Computed values

rVV10 gives ScBiSb2Se2Te4 in Pm, No. 6 (biaxial ε∥ = +0.5%, (010) plane) an energy relative to the unstrained cell of 0.307 meV/atom and a mean in-plane stress, positive in tension of 0.304 GPa. HSE06 hybrid DFT predicts that ilmenite cadmium metastannate in R-3, No. 148 (uniaxially strained by +0.75% along [11-20]) has a calculated band gap of 2.81 eV. In experiments on unstrained CdSnO3 (ilmenite, R-3), the band gap is 3.07 eV. DFT-LDA gives Sc2InAlN4 in Cmmm, No. 65 (remark: doubtful) a mean electron effective mass of 0.26 electron masses. MACE-MPA-0+D3(BJ) (machine-learned potential) predicts that Sc2AsPS8 in P1, No. 1 has a formation energy of -0.96 eV per atom. BEEF-vdW predicts that zirconium ditelluride in R-3m, No. 166 (biaxial ε∥ = -1%, (0001) plane) has a volume of 33.1 Å³ per atom. DFT (PBEsol) gives GaAlBP3 in Imm2 a longitudinal speed of sound in a polycrystal of 7.623 km/s, a transverse speed of sound in a polycrystal of 4.408 km/s and an elastic Debye temperature of 565.2 K. DFT (PBEsol) predicts that GeSi5C6 in P31m, No. 157 has a formation energy of -0.16 eV per atom. PET-OMat-S (machine-learned potential) gives Na2CdI4 in I-42m, No. 121 a formation energy of -1.09 eV per atom.